Compound & Symmetry & Theory & Calculated energy band gap [eV] \\
\hline
GaCu4Y5 & P4/mmm, no. 123 & HSE12s & 0.00 \\